DFT results

GGA-PBE run on BaPbO3 [Imma], biaxially strained by +1.6% in the (001) plane finished: mean in-plane stress, positive in tension = 2.588 GPa
PBE+D3(BJ) run on sylvanite AuAgTe4, biaxially strained by -1.5% in the (100) plane finished: mean in-plane stress, positive in tension = -1.188 GPa